Computed values

| formula | symmetry | functional | shear elastic modulus [GPa] | Young's modulus [GPa] |
|---|---|---|---|---|
| silver gallium telluride | Pna2$_{1}$, No. 33 | r²SCAN+rVV10 | 17 | 47 |
| TiAuAl | P6$_{3}$/mmc, No. 194 | r2SCAN meta-GGA | 63 | 164 |